Calculated properties

With HSE06, we obtain for an O vacancy in the near-interface region of crystalline monoclinic HfO₂(001) on amorphous SiO₂ (0.2 Å from interface 1, on the monoclinic HfO₂ side) (remark: one site in one model; the defect moves or rebonds away from this site; this method missed its lab check) a transition level above valence band of monoclinic HfO2 (+2/0) of 4.54 eV.